Computed values

Task: estimate the transition-state theory on optB88-vdW//r2SCAN+rVV10 result for HfCl4 adsorbed on a full inhibitor layer of diethyl disulfide (bound by Et2S2 → 2 C2H5S*; 2.7 per nm²) on bare Cu(111) (1.48 nm² cell, gas at 10 Pa) (remark: not checked against measurements; with estimated vibrations).
Answer: log10 of the equilibrium fractional coverage by the intact molecule at 250 °C, ignoring reactions -7.6

Q: What does HSE06-D3(BJ)//r2SCAN+rVV10 give for the reaction O-H* + HfCl4 → O-HfCl3* + HCl at a full inhibitor layer of 1,2-ethanedithiol (bound by ethanedithiol + OH* → C2H5S2* + H2O; 3.3 per nm²), less one molecule per cell, on amorphous HfO2 with 6.7 OH/nm² (1.19 nm² periodic slab model) (remark: not checked against measurements; an unconfirmed saddle; one patch of a glass that a learned potential made)?
A: The transition-state energy relative to the separated reactants is -0.54 eV, the E_a from the adsorbed state is 1.01 eV and the change in transition-state energy due to the inhibitor (inhibited − uninhibited, most favorable site on each) is 1.23 eV.

Q: What does rev-vdW-DF2//r2SCAN+rVV10 give for the reaction Ru(cymene)* + H2 → RuH(cymene)* + H* (with that H on an atom that held the fragment) on amorphous MoO3 with 4.1 OH per nm² (a model of molybdenum's native oxide), carrying the product of Ru(cymene)(chd) → Ru(cymene)* + chd (1.46 nm² periodic slab model) (remark: not checked against measurements; a lower path may exist; from a constrained structure, not a true saddle; includes a rearrangement of the surface; one patch of a glass that a learned potential made; the precursor's own reaction is doubtful)?
A: The E_a from the adsorbed state is 0.28 eV.

Task: estimate the r2SCAN+rVV10 result for a full inhibitor layer of (dimethylamino)dimethyl(octyl)silane (bound by SiMe2(nOct)(NMe2) → SiC12H28N* + ½ H2) on pristine TiN(100) (1.78 nm² surface unit cell, packing density 1.1 molecules/nm²) (remark: this method missed its lab check on layers' densities and losses; this layer may not form).
Answer: average ΔE of reaction per molecule -1.31 eV

Q: What does ωB97M-V//r2SCAN+rVV10 give for the reaction MoH2(C5H5)* + H2 → MoH3* + CpH on amorphous Si3N4 with 4.3 NH2 and 4.3 NH per nm², carrying the product of N-H* + MoCp2H2 → N-MoH2(C5H5)* + CpH (1.16 nm² periodic slab model) (remark: not checked against measurements; its edge-sharing tetrahedra may be unusually reactive; one patch of a glass that a learned potential made; the slab has a lower form)?
A: The ΔE_rxn (separated reactants → adsorbed products) is 0.65 eV, the net reaction energy with reactants and products at infinite separation is 2.75 eV, the annealed-surface reaction energy, separated reactants to separated products is 2.20 eV and the product desorption energy is 2.10 eV.

Q: What does r2SCAN+rVV10 give for the reaction MoO2(acac)2 → MoO(acac)2* + O* (MoO2(acac)2 = bis(acetylacetonato)dioxomolybdenum) at a full inhibitor layer of butanethiol (bound by BuSH → C4H9S* + ½ H2; 6.1 per nm²), less one molecule per cell, on bare W(110) (1.48 nm² cell) (remark: the inhibitors move aside, over an unknown barrier; the reference layer relaxed to a lower form)?
A: The length of the reacting Mo–O bond in the transition-state structure is 2.55 angstrom and the length of the reacting O–W bond in the transition-state structure is 1.99 angstrom.

Task: estimate the RPBE//r2SCAN+rVV10 result for the reaction C3H9OSi* + H2O → C3H10OSi + OH* at a full inhibitor layer of (dimethylamino)trimethylsilane (bound by SiMe3(NMe2) + H* → SiC3H9* + C2H7N; 2.5 per nm²) on disordered RuO2 layer on Ru(0001), with 3.8 OH per nm² (a model of ruthenium's native oxide) (1.57 nm² cell) (remark: r2SCAN+rVV10 missed its lab check on layers' densities and losses; its electronic state is in doubt; one patch of a glass that a learned potential made).
Answer: net reaction energy with reactants and products at infinite separation -0.67 eV

Q: What does transition-state theory on r2SCAN+rVV10 give for the reaction Ru(tmm)(CO)3 → C7H5O3Ru* + H* (by C-H scission; Ru(tmm)(CO)3 = tricarbonyl(trimethylenemethane)ruthenium) at a full inhibitor layer of acetone (bound by acetone → C3H5O* + ½ H2; 4.4 per nm²) on Ru (0001), bare (A = 1.57 nm², P = 10 Pa) (remark: not checked against measurements; an unconfirmed saddle; assumes that the H is carried off; no path to this product was searched; the inhibitors move aside, over an unknown barrier; with estimated vibrations)?
A: The log10 of the site-normalized net reaction rate in s⁻¹ at 150 °C, with competing channels neglected is -9.0, the log10 of the site-normalized net reaction rate in s⁻¹ at 250 °C, with competing channels neglected is -7.5 and the log10 of the site-normalized net reaction rate in s⁻¹ at 350 °C, with competing channels neglected is -6.5.

Q: What does rev-vdW-DF2//r2SCAN+rVV10 give for the reaction Ru(tmm)(CO)3 → Ru(tmm)(CO)2* + CO (Ru(tmm)(CO)3 = tricarbonyl(trimethylenemethane)ruthenium) on Si(110), with one H on each top Si atom (1.25 nm² cell) (remark: not checked against measurements)?
A: The ΔE_rxn (separated reactants → adsorbed products) is 0.63 eV, the net reaction energy with reactants and products at infinite separation is 0.77 eV and the product desorption energy is 0.14 eV.

Q: What does r2SCAN+rVV10 give for the reaction [C5H7O2]* + TiCl4 → Cl* + [C5H7O2]TiCl3* at a full inhibitor layer of acetylacetone (enol) (bound by Hacac + OH* → C5H7O2* + H2O; 2.0 per nm²), less one molecule per cell, on amorphous TiO2 with 4.1 OH per nm² (1.46 nm² cell) (remark: not checked against measurements; from a constrained structure, not a true saddle; one patch of a glass that a learned potential made)?
A: The transition-state energy relative to the separated reactants is -0.29 eV and the E_a from the adsorbed state is 0.67 eV.

Q: What does r2SCAN+rVV10 give for H2 adsorbed on a full inhibitor layer of N,N-dimethylaniline (bound by PhNMe2 → C8H10N* + ½ H2; 2.0 per nm²) on bare Mo(110) (1.54 nm² cell)?
A: The supercell dipole moment change due to adsorption, positive when the positive end points to the vacuum is 0.01 e Å, the work function change upon adsorption is 0.00 eV, the ZPVE contribution to the adsorption energy is 0.04 eV and the entropy change upon adsorption within the harmonic approximation, T = 250 °C, p = 1 bar is -62 J/(mol K).

Task: estimate the rev-vdW-DF2//r2SCAN+rVV10 result for bis(hexafluoroacetylacetonato)copper adsorbed on a full inhibitor layer of (dimethylamino)trimethylsilane (bound by SiMe3(NMe2) + H* → SiC3H9* + C2H7N; 0.7 per nm²) on methylated amorphous SiO2 with 2.8 × 10¹⁴ Si-CH3/cm² and 1.4 × 10¹⁴ OH/cm² (SiOCH model) (1.45 nm² periodic slab model) (remark: not checked against measurements; crowded by its periodic images; one patch of a glass that a learned potential made; the slab may have a lower form).
Answer: molecular E_ads, negative for exothermic adsorption -0.77 eV